Computed values

1. AlInSb2 (R3m, no. 160), [0001] axis strained uniaxially by -3%: DFT (PBEsol) harmonic mean of the directional hole effective masses 0.270 m0